According to PET-MAD-S 1.6 (machine-learned potential), Au8Ag3 (space group C2/m) has a G_Hill of 24.67 GPa, a Hill Young's modulus EH of 69.04 GPa, a Poisson's ratio (Hill) of 0.399, a longitudinal sound speed in the polycrystalline material of 3.014 km s⁻¹, a speed of sound (shear waves, polycrystal) of 1.235 km s⁻¹ and a Debye temperature ΘD from the average sound velocity of 159.6 K.
At the r2SCAN+D3(BJ) level, C28H26Si2 (space group P-1) (remark: doubtful: two programs disagree under rVV10) shows an electron band mass of 3.19 m_0.
At the r2SCAN level, Cd2TiO4 (space group P4_322) (lattice parameters set to Zn2TiO4 values) shows a calculated smallest direct gap of 2.571 eV.
At the r2SCAN level, Sr2RuSe4 (space group I4/mmm) shows a ρ_calc of 5.328 g/cm³, a ⟨dNN⟩ of 2.658 Å, an a-axis lattice constant of 4.776 Å, a cell parameter along the c axis of 16.18 Å and an avg. 1NN shell distance (Se site) of 2.479 Å.
According to r2SCAN, Pd7Ge (space group Fm-3m) ((001) plane strained biaxially by -1.2%) has a cell volume per atom of 14.8 Å3/atom.
According to LDA, Be2BO3H (space group R-3c) has a hole eff. mass (directional harmonic avg.) of 1.408 m_0.
At the OFR2 level, ZrRhGa (space group Pnma) shows a cell volume per atom of 16.7 Å3/atom.
At the MACE-MPA-0 (machine-learned potential) level, Cs2HfO3 (space group Cmce) shows a cell volume per atom of 25.8 Å3/atom.
According to r2SCAN, Fe14CoCd (space group Cmmm) ((001) plane strained biaxially by +1.2%) has a density of states within about 0.4 eV of the Fermi energy of 0.624 states/eV per atom, a spin polarization P close to the Fermi level of -58.98 %, a maximum local spin moment of 2.807 Bohr magnetons and an average of the two in-plane principal stresses (tension taken as positive) of 3.566 GPa.
At the PBEsol level, Cd4ZnHgTe6 (space group P1) shows an enthalpy of formation of -0.34 eV/atom.
According to r2SCAN, Rb2InBiI6 (space group Fm-3m) has a calculated band gap of 0.47 eV.
At the r2SCAN level, La2Rh4FeAs3 (space group P-4m2) (remark: doubtful) shows a spin polarization P close to the Fermi level of -27.06 % and a maximum local spin moment of 3.062 Bohr magnetons.